Calculated properties

Cu$_2$InGaS$_4$ (#82) by DFT-r2SCAN => calculated band gap 0.8 eV